BSi2As (space group I-42d, #122) was studied in PBEsol, where its lowest Γ-point phonon frequency excluding acoustic modes (imaginary reported as negative) equals 142.9 cm^-1.

Within r²SCAN, LaAl2Si2 (space group P-3m1, #164) (biaxial ε∥ = +1%, (0001) plane) is found to have a lowest Γ-point phonon frequency excluding acoustic modes (imaginary reported as negative) of 133.1 cm^-1.

Ba4Hf3O10 (space group I4/mmm, #139) (under an applied pressure of 4 GPa) was studied in PBEsol, where its lowest Γ-point phonon frequency excluding acoustic modes (imaginary reported as negative) equals 50.53 cm^-1, its mean electronic dielectric constant ε∞ equals 4.643, its n_avg (long-wavelength limit, mean over directions) equals 2.155 and its double refraction (ne − no) equals 0.013.

SnB2TiS6 (space group R-3, #148) (biaxial ε∥ = +1%, (0001) plane) was studied in r²SCAN, where its lowest Γ-point phonon frequency excluding acoustic modes (imaginary reported as negative) equals 47.69 cm^-1.

Within rev-vdW-DF2, KRhSe2 (space group R3m) is found to have a lowest Γ-point phonon frequency excluding acoustic modes (imaginary reported as negative) of 101.8 cm^-1.

Mo2RhNi (space group I4/mmm) was studied in PET-OMat-S (machine-learned potential), where its lowest Γ-point phonon frequency excluding acoustic modes (imaginary reported as negative) equals 152.4 cm^-1.

Within PBEsol, SiSn (space group P-6m2) (at 2 GPa) is found to have a lowest Γ-point phonon frequency excluding acoustic modes (imaginary reported as negative) of 38.40 cm^-1, an isotropic average of the lattice thermal conductivity tensor at 300 K of 46.36 W/m-K, a κL perpendicular to c at 300 K of 51.88 W/m-K, a κL along the c axis at 300 K of 35.34 W/m-K and a mean κ_lat of the monoisotopic crystal at T = 300 K of 52.77 W/m-K.

monoclinic InTaO4 was studied in r²SCAN, where its lowest Γ-point phonon frequency excluding acoustic modes (imaginary reported as negative) equals 108.3 cm^-1, its isotropic average of the lattice thermal conductivity tensor at 300 K equals 12.77 W/m-K and its mean κ_lat of the monoisotopic crystal at T = 300 K equals 12.78 W/m-K.

GeSi8C (space group R3m, #160) was studied in PBEsol, where its lowest Γ-point phonon frequency excluding acoustic modes (imaginary reported as negative) equals 68.16 cm^-1.

ordered Ge2.5Si0.5N4 (space group F-43m, #216) (biaxial ε∥ = +0.75%, (111) plane) was studied in r²SCAN, where its lowest Γ-point phonon frequency excluding acoustic modes (imaginary reported as negative) equals 147.6 cm^-1, its isotropic average of the lattice thermal conductivity tensor at 300 K equals 41.21 W/m-K, its κL perpendicular to c at 300 K equals 40.65 W/m-K, its κL along the c axis at 300 K equals 42.32 W/m-K and its mean κ_lat of the monoisotopic crystal at T = 300 K equals 43.34 W/m-K.

Within HSE06, GeTe2 (space group P-3m1, #164) (in the unit cell of PtTe2) is found to have a lowest Γ-point phonon frequency excluding acoustic modes (imaginary reported as negative) of 123.3 cm^-1.

In2C3N6 (space group C2/m, #12) (uniaxial strain ∥ [100]: -3%) was studied in r²SCAN, where its lowest Γ-point phonon frequency excluding acoustic modes (imaginary reported as negative) equals 90.45 cm^-1.